First-principles data

compound & symmetry & system & theory & remark & surface energy [J/m^2] \\
\hline
YNiIn$_2$(001) slab & Cmcm & 10.9 Å thick film & PET-OMat-S (machine-learned potential) & - & 1.15 \\
LaScCu4 & P6/mmm & (10-10) surface, 3.7 Å film & DFT-HSE06 & doubtful: it includes the strain energy of another functional's geometry & 1.35 \\